Calculated properties

formula; symmetry; case; functional; average volume per atom [A^3/atom]
TiMo2SnS8; C2/m; +0.8% biaxial strain in the (001) plane; GFN1-xTB (tight binding); 20